DFT results

| Compound | Space group | Theory | Result |
|---|---|---|---|
| ordered Ba₀.₅Sr₁.₅MgAs₂ | Cm, no. 8 | r²SCAN | average bond length from As to its 2 closest atoms 2.751 Å |
| BaCaZnBiAs | Cmc21 | r²SCAN | average bond length from As to its 2 closest atoms 2.605 Å |
| ordered SrSiAs₁.₅P₀.₅ | C2, no. 5 | r²SCAN | average bond length from As to its 2 closest atoms 2.351 Å; average bond length from P to its 2 closest atoms 2.244 Å |
| BaSbAsBi | Cm, no. 8 | r²SCAN | average bond length from As to its 2 closest atoms 2.694 Å; average bond length from Sb to its 2 closest atoms 2.780 Å |
| MgAs₄ | P2₁/c, no. 14 | HSE | average bond length from As to its 2 closest atoms 2.420 Å |
| ordered Ba₀.₅Sr₁.₅MgAs₁.₅P₀.₅ | Cm, no. 8 | r²SCAN | average bond length from As to its 2 closest atoms 2.773 Å; average bond length from P to its 2 closest atoms 2.609 Å |